Calculated properties

Crystal  Symmetry  Method  Energy of mixing from Ga2AsSb and Al2AsSb in the R3m structure [meV/atom]
Al5Ga3As4Sb4  Pm  PBEsol  12.98
Al3GaAs2Sb2  Pm  PBEsol  2.886